Bi$_{2}$Ge$_{2}$Te$_{5}$ in Cm
functional: r2SCAN
remark: doubtful: the gap is so narrow that the bands may be inverted
CBM effective mass: 0.10 mₑ

BaHfO$_{6}$Sc$_{2}$ in P4/mmm
functional: LDA
CBM effective mass: 0.57 mₑ

NbO$_{8}$Sc$_{2}$Ta in Immm
functional: PBEsol
CBM effective mass: 0.89 mₑ

ordered Li$_{3}$P$_{0.5}$As$_{0.5}$ in P-6m2, (10-10) biaxial strain, ε$_{∥}$ = +4.5%, ε$_{⊥}$ = 0
functional: optB86b-vdW
CBM effective mass: 0.31 mₑ

AsSbSr$_{3}$ in Pm-3m, external pressure of 2 GPa
functional: PBEsol
remark: doubtful: the gap is so narrow that the bands may be inverted
CBM effective mass: 0.04 mₑ

HfS$_{2}$Se$_{6}$Sn$_{3}$, two-dimensional crystal, +0.75% equibiaxial in-plane strain
functional: r2SCAN
CBM effective mass: 0.30 mₑ

As$_{3}$CdCsO$_{6}$ in R3
functional: LDA
CBM effective mass: 0.93 mₑ

cubic O$_{3}$SnSr
functional: PBEsol
CBM effective mass: 0.20 mₑ

O$_{6}$Pb$_{2}$SnTi in Pmm2
functional: revPBE
CBM effective mass: 0.58 mₑ

ordered Ge$_{0.5}$Si$_{0.5}$C in P6$_{3}$mc
functional: PBEsol
CBM effective mass: 0.37 mₑ

AlBBaF$_{2}$O$_{3}$ in P-62c, +0.75% uniaxial deformation along [0001]
functional: r2SCAN
CBM effective mass: 0.46 mₑ

GaAl3B2P6 in Cm, -4.5% biaxial strain in the (100) plane, other dimensions held
functional: PBE
CBM effective mass: 0.32 mₑ

Bi$_{2}$GeSeTe$_{3}$ in R3m
functional: rev-vdW-DF2
remark: doubtful
CBM effective mass: 0.17 mₑ

MoSSe$_{7}$W$_{3}$ in P3m1
functional: r²SCAN+rVV10
CBM effective mass: 0.51 mₑ

O$_{9}$Pb$_{3}$Ti$_{2}$Zr in Cmmm
functional: mBJ
remark: doubtful
CBM effective mass: 0.91 mₑ

InSe, two-dimensional crystal
functional: LDA
CBM effective mass: 0.17 mₑ

Mg$_{5}$O$_{7}$Zn$_{2}$ in C2/m
functional: r2SCAN
CBM effective mass: 0.34 mₑ

AlInO$_{3}$ in R32
functional: PW91
CBM effective mass: 0.27 mₑ

Li4TiO4 in Cmcm, +1% uniaxial strain along [001]
functional: PBE
remark: doubtful: the k-points may have missed a band edge, or a crossing of bands
CBM effective mass: 5.44 mₑ

InN$_{3}$ScY in P3m1, under +3% shear between [11-20] and [1-100]
functional: PBE
remark: doubtful
CBM effective mass: 0.47 mₑ

KMgLaMoO6 in F-43m
functional: LDA
CBM effective mass: 1.00 mₑ

VCoSi in F-43m, -2% biaxial strain in the (001) plane
functional: r2SCAN
CBM effective mass: 0.30 mₑ

ClScTe, two-dimensional crystal, uniaxial strain of -2% parallel to the shortest primitive vector
functional: r2SCAN
CBM effective mass: 0.90 mₑ

BiNaTe$_{2}$ in I4$_{1}$/amd
functional: PBE
CBM effective mass: 0.06 mₑ

AsLi$_{2}$PS$_{6}$ in Cm, under biaxial strain of +1% in the (100) plane
functional: GLLB-SC
CBM effective mass: 2.56 mₑ

Al1 Ga1 In2 O6 in R3
functional: PBEsol
CBM effective mass: 0.23 mₑ

SrCaTi2O6 in I-42m, -3.6% biaxial strain in the (001) plane
functional: AM05
remark: doubtful
CBM effective mass: 0.92 mₑ

ordered ZnS$_{0.75}$Se$_{0.25}$ in P3m1
functional: LDA
CBM effective mass: 0.15 mₑ

ordered ZnS$_{0.5}$Se$_{0.5}$ in P3m1, (0001) biaxial strain, ε$_{∥}$ = +2.25%, ε$_{⊥}$ = 0
functional: LDA
CBM effective mass: 0.13 mₑ

AlTaO4 in P-4m2
functional: revPBE
remark: doubtful
CBM effective mass: 0.83 mₑ

ordered Cd$_{0.5}$Zn$_{0.5}$Se in P-4m2
functional: AM05
CBM effective mass: 0.07 mₑ

BaGe$_{2}$MgO$_{8}$Sr$_{2}$ in P-3m1
functional: PBE
CBM effective mass: 0.38 mₑ